amorphous SiO₂ after drying, with 1.4 free OH/nm² and exposed, strained Si centers, surface Si atom (bonded to 3 O, and to C of the adsorbate; 1.2 Å below the adsorbate-free surface's top heavy atom) beside reacted C2H4 (inserted into a surface Si-O bond), 0.69 nm⁻² coverage by r2SCAN+rVV10 (remark: one small patch, and a learned potential made the glass; the surface is metastable, as it has a lower form; other products may be lower) => minimum bond distance r_min(Si–O) 1.64 Å, max. Si-O bond distance 1.67 Å, r(Si_surf–C_ads) 1.85 Å